DFT results

| Compound | Space group | Method | Remark | Result |
|---|---|---|---|---|
| Li4SrSb2 | R-3m | r²SCAN | - | CBM effective mass 0.38 m_0 |
| K2Li2SnSe4 | C2/m | PBEsol | doubtful | hole effective mass m_h* harmonically averaged over directions 0.529 m_0 |